First-principles data

Compound  Case  Method  Remark  Distance from C to the nearest host atom [Å]  Coordination number of C
one additional C atom incorporated in an amorphous Ti42Si8N50 matrix  averaged over supercells, most stable site in each  DFT (r2SCAN)  a learned potential made the glass  1.87  5.3